Computed values

Formula	Space group	System	Theory	Result
AlRh2Si2	P-3m1, no. 164	element: Rh	r2SCAN meta-GGA	mean screening shift of the Rh 3d5/2 core level 0.53 eV
BiTe2	P-3m1	wavelength: 250, thickness: 10	DFT (PBEsol)	b* color value (+ yellow, − blue) 0.00; chroma √(a*² + b*²) 0.00; solar absorptance α_s (flat surface) 16 %; visible light transmittance of a film 10 nm thick 21 %; width of the energy window where the principal components of Re ε differ in sign 0.00 eV; polarization contrast in reflectance at 250 nm 8 points